crystal, case, method, remark, binding energy per unit area between the two layers [J/m^2]
bismuth sulfide (Bi₂S₃), "ultrathin sheet, two layers, turned 180°, S over S", PBE+D3, -, 0.201
PtSe2, "sheet, two layers, turned 180°, Se over a deeper Se", PET-OMAD-S+D3(BJ) (machine-learned potential), -, 0.837
BiSbSTe₂, "ultrathin sheet, two layers, turned 180°, Te over Te", PET-OMAD-S+D3(BJ) (machine-learned potential), -, 0.390
SnSiCS, "sheet, two layers, parallel, Sn over Sn", MACE-MPA-0+D3(BJ) (machine-learned potential), -, 0.213
indium selenide (InSe), "ultrathin sheet, two layers, parallel, Se over Se", optB86b-vdW, -, 0.192
SnBiSbS4, "sheet, two layers, turned 180°, S over S", rev-vdW-DF2, -, 0.164
Bi₂Se₂Te, "ultrathin sheet, two layers, parallel, Se over Te", PBE+D3(BJ), -, 0.416
MoSSe, "ultrathin sheet, two layers, turned 180°, S over Mo", LDA, -, 0.327
WSe2, "sheet, two layers, parallel, Se over W", PBE+D3(BJ), -, 0.554
SnSSe, "sheet, two layers, parallel, S over Se", optB86b-vdW, -, 0.208
SnS2, "sheet, two layers, parallel, S over S", PET-OMAD-S+D3(BJ) (machine-learned potential), -, 0.290
GeBi2SeTe3, "sheet, two layers, parallel, Se over Te", PET-MAD-S 1.6 (machine-learned potential), doubtful: it includes the strain energy of another functional's geometry, 0.032